## isolated Ni⁰–Pt⁰ atom pair, energy: CM frame, scattering: classical, potential: repulsive part, state: lowest found
scalar-relativistic r2SCAN results
remark: not checked against measurements
MTCS at 100 eV: 4.25 Å²
MTCS at 300 eV: 2.77 Å²
MTCS at 1000 eV: 1.61 Å²
MTCS at 3000 eV: 0.909 Å²

## an isolated pair of neutral Li and Y atoms, lowest electronic state found, classical scattering by the repulsive part of the potential, by centre-of-mass energy
scalar-relativistic LDA results
remark: not checked against measurements
MTCS at 100 eV: 2.07 Å²
MTCS at 300 eV: 1.03 Å²
MTCS at 1000 eV: 0.427 Å²
MTCS at 3000 eV: 0.156 Å²

## isolated C⁰–Bi⁰ atom pair, energy: CM frame, scattering: classical, potential: repulsive part, state: lowest found
scalar-relativistic ωB97M-V results
remark: not checked against measurements
MTCS at 100 eV: 3.13 Å²
MTCS at 300 eV: 1.83 Å²
MTCS at 1000 eV: 0.901 Å²
MTCS at 3000 eV: 0.415 Å²

## isolated F⁰–Pb⁰ atom pair, energy: CM frame, scattering: classical, potential: repulsive part, state: lowest found
scalar-relativistic ωB97M-V results
remark: not checked against measurements
MTCS at 100 eV: 3.52 Å²
MTCS at 300 eV: 2.14 Å²
MTCS at 1000 eV: 1.10 Å²
MTCS at 3000 eV: 0.535 Å²

## isolated Ge⁰–Cs⁰ atom pair, energy: CM frame, scattering: classical, potential: repulsive part, state: lowest found
scalar-relativistic CCSD(T) results
remark: not checked against measurements
MTCS at 100 eV: 5.15 Å²
MTCS at 300 eV: 3.12 Å²

## isolated Si⁰–Bi⁰ atom pair, energy: CM frame, scattering: classical, potential: repulsive part, state: lowest found
scalar-relativistic MP2 results
remark: not checked against measurements
MTCS at 100 eV: 4.37 Å²
MTCS at 300 eV: 2.67 Å²
MTCS at 1000 eV: 1.42 Å²

## isolated O⁰–Tl⁰ atom pair, energy: CM frame, scattering: classical, potential: repulsive part, state: lowest found
scalar-relativistic ωB97M-V results
remark: not checked against measurements
MTCS at 100 eV: 3.25 Å²
MTCS at 300 eV: 1.97 Å²
MTCS at 1000 eV: 1.01 Å²
MTCS at 3000 eV: 0.488 Å²

## isolated O⁰–S⁰ atom pair, energy: CM frame, scattering: classical, potential: repulsive part, state: lowest found
scalar-relativistic PBE0 results
remark: not checked against measurements
MTCS at 100 eV: 1.99 Å²
MTCS at 300 eV: 1.17 Å²
MTCS at 1000 eV: 0.483 Å²
MTCS at 3000 eV: 0.192 Å²